Computed values

GGA-PBEsol run on diffusion of the Al vacancy along the Σ11 (113)[1-10] symmetric tilt grain boundary in L12 Al3Sc (remark: not checked against measurements) finished: segregation energy from the same defect in bulk Al3Sc (negative if bound) = 0.04 eV
GGA-PBEsol run on diffusion of the Al self-interstitial along the coincidence interface of Al3Sc(111) with N-terminated WC-type TaN(0001), domain-matched at 1:4 surface unit cells, 0° twist, TaN carrying strains of -1.6% and -1.6% (remark: the same calculation in r2SCAN missed its lab check; an idealized interface) finished: segregation energy from the same defect in bulk Al3Sc (negative if bound) = -0.57 eV
GGA-PBEsol run on diffusion of the Al vacancy along the metastable form of the coincidence interface of Al3Sc(111) with N-terminated wurtzite AlN(000-1), domain-matched at 4:13 surface unit cells, 13.9° twist, AlN carrying strains of 3.2% and 3.2% (remark: the same calculation in r2SCAN missed its lab check; an idealized interface; the clean interface may be only metastable) finished: segregation energy from the same defect in bulk Al3Sc (negative if bound) = -1.16 eV
GGA-PBEsol run on diffusion of the Sc self-interstitial along the coincidence interface of Al3Sc(111) with Ti-terminated TiN(111), domain-matched at 1:4 surface unit cells, 0° twist, TiN carrying strains of -3.4% and -3.4% (remark: the same calculation in r2SCAN missed its lab check; an idealized interface; the defect's lowest form includes an antisite, and might come apart) finished: segregation energy from the same defect in bulk Al3Sc (negative if bound) = -0.46 eV
RPBE run on diffusion of the Al self-interstitial along the coincidence interface of Al3Sc(111) with Ti(0001), 1:4 interface supercell, azimuthal rotation 0°, misfit strain of -1.6% and -1.6% taken up by Ti (remark: the same calculation in r2SCAN missed its lab check; an idealized interface; metastable, as the host can rebuild around the defect) finished: segregation energy from the same defect in bulk Al3Sc (negative if bound) = -0.70 eV
r²SCAN run on diffusion of the Al vacancy along the coincidence interface of Al3Sc(111) with O-terminated α-quartz SiO2(0001), domain-matched at 3:4 surface unit cells, 30° twist, SiO2 carrying strains of 1.7% and 1.7% (remark: this method missed its lab check; an idealized interface; a lower structure may exist) finished: segregation energy from the same defect in bulk Al3Sc (negative if bound) = -1.76 eV
GGA-PBEsol run on diffusion of the Sc vacancy along the coincidence interface of Al3Sc(111) with Ru(0001), 3:13 interface supercell, azimuthal rotation 16.1°, misfit strain of 2.7% and 2.7% taken up by Ru (remark: the same calculation in r2SCAN missed its lab check; an idealized interface) finished: segregation energy from the same defect in bulk Al3Sc (negative if bound) = -0.67 eV